ferroelectric orthorhombic hafnium oxide, substitutional tantalum impurity at the hafnium site next to a substitutional carbon impurity at the oxygen site (Ta$_{\mathrm{Hf}}$–C$_{\mathrm{O}}$), charge +3, at a 3-fold site of O, C1 symmetry, local vibrational mode: the only one by RPBE at r2SCAN's lattice (remark: its lab check passed, but had no case like this) => ω$_{harm}$ 950 1/cm
(101) face of α-cristobalite (SiO$_{2}$) bearing 4.9 single silanols (≡Si–OH) per square nanometre, reaction O-SiH2(NEt2)* + H2O → O-SiH(NEt2)(OH)* + H2 (co-reactant's ligand exchange; following O-H* + SiH2(NEt2)2 → O-SiH2(NEt2)* + HNEt2; the grafted Si is bonded to one O of the surface), 1.63 nm² supercell by r2SCAN+rVV10 => equilibrium length of the product's newly created Si-O bond 1.64 Å, equilibrium length of the product's newly created H-O bond 0.98 Å